| compound | functional | remark | result |
|---|---|---|---|
| Pt3Cr on amorphous HfSiO4 | r²SCAN | a learned potential made the glass | work function of the parted electrode 4.82 eV; unrelaxed work of separation 1.15 J/m² |
| MgPt/a-Al₂O₃ stack | r²SCAN | a learned potential made the glass | work function of the parted electrode 3.43 eV; unrelaxed work of separation 1.95 J/m² |
| Mo₃V/a-ZrO₂ stack | r²SCAN | a learned potential made the glass | work function of the parted electrode 4.10 eV; unrelaxed work of separation 2.98 J/m² |
| AlSn/a-Al₂O₃ stack | r²SCAN | a learned potential made the glass | work function of the parted electrode 4.22 eV; unrelaxed work of separation 1.19 J/m² |
| Al₃Ta/a-ZrO₂ stack | r²SCAN | a learned potential made the glass | work function of the parted electrode 4.19 eV; unrelaxed work of separation 2.06 J/m² |
| V₃Zr/a-ZrO₂ stack | r²SCAN | a learned potential made the glass | work function of the parted electrode 3.59 eV; unrelaxed work of separation 4.20 J/m² |
| Sb₃Ti/a-Al₂O₃ stack | r²SCAN | a learned potential made the glass | work function of the parted electrode 4.36 eV; unrelaxed work of separation 0.456 J/m² |
| AgCa/a-ZrO₂ stack | r²SCAN | a learned potential made the glass | work function of the parted electrode 2.88 eV; unrelaxed work of separation 2.61 J/m² |
| MgSi on amorphous Al2O3 | r²SCAN | a learned potential made the glass | work function of the parted electrode 3.46 eV; unrelaxed work of separation 1.96 J/m² |
| Nb₃Lu/a-ZrO₂ stack | r²SCAN | a learned potential made the glass | work function of the parted electrode 3.26 eV; unrelaxed work of separation 4.09 J/m² |
| AuTa/a-HfO₂ stack | r²SCAN | a learned potential made the glass | work function of the parted electrode 4.33 eV; unrelaxed work of separation 1.71 J/m² |
| Al/a-HfO₂ stack | r²SCAN | a learned potential made the glass | work function of the parted electrode 4.15 eV; unrelaxed work of separation 2.01 J/m² |
| NiSi₃/a-HfO₂ stack | r²SCAN | a learned potential made the glass | work function of the parted electrode 4.77 eV; unrelaxed work of separation 1.72 J/m² |
| Bi₃Ta/a-ZrO₂ stack | r²SCAN | a learned potential made the glass | work function of the parted electrode 4.05 eV; unrelaxed work of separation 0.498 J/m² |
| Ba3Mo on amorphous Al2O3 | r²SCAN | a learned potential made the glass | work function of the parted electrode 2.33 eV |
| Pd₃Ca/a-HfO₂ stack | r²SCAN | a learned potential made the glass | work function of the parted electrode 2.93 eV; unrelaxed work of separation 2.33 J/m² |
| RhTi/a-ZrO₂ stack | r²SCAN | a learned potential made the glass | work function of the parted electrode 3.79 eV; unrelaxed work of separation 3.14 J/m² |
| BaTa on amorphous ZrO2 | r²SCAN | a learned potential made the glass | work function of the parted electrode 2.41 eV; unrelaxed work of separation 2.75 J/m² |
| AlLu/a-HfO₂ stack | r²SCAN | a learned potential made the glass | work function of the parted electrode 3.15 eV; unrelaxed work of separation 3.09 J/m² |
| In3Ni on amorphous Al2O3 | r²SCAN | a learned potential made the glass | work function of the parted electrode 4.08 eV; unrelaxed work of separation 0.422 J/m² |
| Ca₃Au/a-Al₂O₃ stack | r²SCAN | a learned potential made the glass | work function of the parted electrode 2.76 eV |
| TlW/a-ZrO₂ stack | r²SCAN | a learned potential made the glass | work function of the parted electrode 3.76 eV; unrelaxed work of separation 0.608 J/m² |
| CrTi on amorphous Al2O3 | r²SCAN | a learned potential made the glass | work function of the parted electrode 3.57 eV; unrelaxed work of separation 3.88 J/m² |
| LuZr/a-ZrO₂ stack | r²SCAN | a learned potential made the glass | work function of the parted electrode 3.18 eV; unrelaxed work of separation 4.52 J/m² |
| RhSb/a-HfO₂ stack | r²SCAN | a learned potential made the glass | work function of the parted electrode 4.55 eV; unrelaxed work of separation 0.211 J/m² |
| OsZr/a-HfSiO₄ stack | r²SCAN | a learned potential made the glass | work function of the parted electrode 3.13 eV; unrelaxed work of separation 2.26 J/m² |
| Ir₃Nb/a-ZrO₂ stack | r²SCAN | a learned potential made the glass | work function of the parted electrode 4.45 eV; unrelaxed work of separation 2.78 J/m² |
| BiSr/a-HfO₂ stack | r²SCAN | a learned potential made the glass | work function of the parted electrode 2.64 eV; unrelaxed work of separation 1.74 J/m² |
| MnRh on amorphous Al2O3 | r²SCAN | a learned potential made the glass | work function of the parted electrode 4.52 eV; unrelaxed work of separation 1.48 J/m² |
| PbSn/a-HfO₂ stack | r²SCAN | a learned potential made the glass | work function of the parted electrode 3.98 eV; unrelaxed work of separation 0.377 J/m² |
| GaSi/a-ZrO₂ stack | r²SCAN | a learned potential made the glass | work function of the parted electrode 4.39 eV; unrelaxed work of separation 1.52 J/m² |
| WSi₃/a-HfSiO₄ stack | r²SCAN | a learned potential made the glass | work function of the parted electrode 4.70 eV; unrelaxed work of separation 0.689 J/m² |